Simulation summary

cesium manganese fluoride Cs₂MnF₄ (Fmmm); GGA-PBEsol; largest atomic spin magnetic moment 4.392 Bohr magnetons
ZnSc2GeN4 (I-42m), on the lattice of ZnIn2GeN4; GGA-PBEsol; average nearest-neighbour interatomic distance 1.977 angstrom; mean distance d_avg of the 4 nearest atoms from the Sc site 2.093 angstrom
wolframite InTaO4 (P2/c), -1% uniaxial strain along [100]; LAK; strain energy 0.668 meV/atom; tension-positive uniaxial stress -1.558 GPa
Al2Mo5 (C2/m); GGA-PBEsol (remark: without LO-TO splitting); highest optical phonon frequency at Γ 342 1/cm
tantalum rhenium sulfide Ta₃ReS₈ (P-6m2), biaxial ε_∥ = +4.5%, (0001) plane; r2SCAN+D3(BJ); cell parameter a 3.454 angstrom; c lattice constant 23.98 angstrom; density 6.607 g cm⁻³; average nearest-neighbour interatomic distance 2.485 angstrom; minimum first-shell distance around Ta 2.497 angstrom; maximum distance from Ta to its first-shell neighbors 2.508 angstrom
RhPdAs (P-62m), -1% uniaxial strain along [0001]; GGA-PBEsol; V/N 14.5 A^3/atom
hafnium niobium vanadium nitride Hf₂NbVN₄ (Cm); mBEEF; calculated energy gap 0.00 eV
intermetallic RuIrCo₄ (C2/m); GGA-PBEsol; cell parameter a 8.347 angstrom; cell length b 4.486 angstrom; c lattice constant 4.959 angstrom; density 11.56 g cm⁻³; average nearest-neighbour interatomic distance 2.439 angstrom; conventional unit cell angle β 125.1 degrees
intermetallic Nb₄Mo₂Co₇ (R3m), biaxial ε_∥ = +3.6%, (0001) plane; GGA-PBEsol; DOS within ~0.4 eV of E_F 1.264 states/eV per atom; spin polarization around the Fermi energy -8.69 %; largest atomic spin magnetic moment 1.321 Bohr magnetons; strain energy 43.40 meV/atom; half-trace of the in-plane stress tensor (compression negative) 14.43 GPa
intermetallic CoFe (P-3m1); EAM (force field); elastic constant C44 59.66 GPa; Poisson's ratio (Hill) 0.338; longitudinal sound velocity v_l (polycrystalline) 5.774 km/s; transverse elastic wave velocity in the polycrystal 2.860 km/s; Debye temperature Θ_D from the average sound velocity 425.0 K
lanthanum indium selenide La₅InSe₄ (I4/m), uniaxial strain ∥ [110]: -1%; r2SCAN meta-GGA; c lattice constant 6.198 angstrom; density 6.265 g cm⁻³; average nearest-neighbour interatomic distance 3.069 angstrom; minimum first-shell distance around La 3.056 angstrom; maximum distance from La to its first-shell neighbors 3.164 angstrom; average transverse strain 0.281 %
C₅H₈Te₃ (C2/c), at 2 GPa; r2SCAN+D3(BJ); V/N 13.0 A^3/atom
TiCaGe₂O₇ (C2), +1% (001) biaxial strain, out-of-plane dimension fixed; HSE06+BSE; binding energy of the lowest zero-momentum exciton 1.168 eV; lowest bright exciton energy 3.852 eV; RI at 589 nm (incl. excitons) 2.107
intermetallic PuCo₃ (R-3m), biaxial ε_∥ = +0.5%, (0001) plane; GGA-PBEsol (remark: doubtful); out-of-plane strain normal to (0001) -0.401 %
HfTa2W8 (C2/m); rev-vdW-DF2 (remark: doubtful: it includes the strain energy of another functional's geometry); ΔH_f -0.04 eV per atom
intermetallic Pd₅SnPb (P4/mmm), using the Pd₅SnGe cell parameters; TASK; DOS within ~0.2 eV of E_F 0.178 states/eV per atom
Hf₂SnSSe₅ (Cm); rev-vdW-DF2 (remark: doubtful: the gap is so narrow that the bands may be inverted); m_e* 0.64 mₑ
intermetallic MnAu₅ (Amm2); PET-OMat-S (machine-learned potential) (remark: not the ground state); V/N 17.6 A^3/atom
SnZn₈Sr₄GeSi₆ (I-42m), at 5 GPa; GGA-PBEsol; V/N 18.2 A^3/atom
La2Ni4ZnGa3 (P-4m2); GGA-PBEsol; V/N 16.9 A^3/atom
Si₅C₃Ge₂ (P3m1); PET-MAD-S 1.6 (machine-learned potential); elastic constant C44 75.59 GPa; Poisson's ratio (Hill) 0.256; Vickers hardness (empirical model) 11.65 GPa; longitudinal sound velocity v_l (polycrystalline) 7.816 km/s; transverse elastic wave velocity in the polycrystal 4.474 km/s; Debye temperature Θ_D from the average sound velocity 616.1 K
intermetallic WCrFe (Imma); MS-B86bl; DOS within ~0.2 eV of E_F 1.064 states/eV per atom
C₄H₇BrClNS₂ (Cc), at 1 GPa; HSE06+D3; maximum distance from H to its first-shell neighbors 1.094 angstrom; volume strain ε_V -6.779 %
CoScSiC (Pmc2₁); DFT-LDA; calculated energy gap 0.00 eV
PrPtPdGa (P63mc); PET-OMat-S (machine-learned potential); VRH shear modulus G 32.67 GPa; E_Hill 87.98 GPa; elastic constant C11 162.0 GPa; elastic constant C12 93.59 GPa; elastic constant C13 65.85 GPa; elastic constant C33 112.1 GPa
Pd2Cu2Ag3 (Cm), +3% biaxial strain in the (010) plane; vdW-DF3-opt1; calculated energy gap 0.00 eV
InSiO₃ (P-31m); HSE06 hybrid DFT; V/N 13.5 A^3/atom
Al₂Ga₃P₄Sb (R3m), biaxial ε_∥ = -1.5%, (11-20) plane; HSE06 hybrid DFT; calculated minimum vertical band gap 0.682 eV; median ħω of optical transitions 5.216 eV
V4Ta5 (I4/mmm); GGA-PBEsol; DOS within ~0.2 eV of E_F 1.470 states/eV per atom
scandium zinc aluminum oxide ScZn₃AlO₆ (R3m), biaxial ε_∥ = -2.25%, (11-20) plane; r2SCAN meta-GGA; strain energy 9.756 meV/atom; half-trace of the in-plane stress tensor (compression negative) -5.959 GPa
Zr2TiSe6 (P-31m); GFN1-xTB (tight binding) (remark: doubtful: it relaxed to a cell whose proportions differ from the given one's by over 8%; without LO-TO splitting); highest optical phonon frequency at Γ 231 1/cm
intermetallic Sc₂Ir₂Al (Immm); PET-OMat-S (machine-learned potential); V/N 18.0 A^3/atom